the Si-terminated HfSi(210) slab with CH₄ adsorbed (bulk axes b < c < a) was studied in detailed balance with unit sticking on r²SCAN+rVV10//rev-vdW-DF2 (remark: the same calculation in rev-vdW-DF2 missed its lab check on binding energies), where its log10(kd/s⁻¹) for desorption at 200 °C equals 10.8, its log10(kd/s⁻¹) for desorption at 300 °C equals 11.3 and its log10(kd/s⁻¹) for desorption at 400 °C equals 11.6.

CH₃C(CH₃)O adsorbed on the (131) surface of C54-phase TiSi₂ with mixed Si/Ti termination (lattice parameters a < b < c) was studied in detailed balance with unit sticking on RPBE//rev-vdW-DF2 (remark: the same calculation in rev-vdW-DF2 missed its lab check on binding energies), where its log10(kd/s⁻¹) for desorption at 200 °C equals 8.8, its log10(kd/s⁻¹) for desorption at 300 °C equals 10.5 and its log10(kd/s⁻¹) for desorption at 400 °C equals 11.6.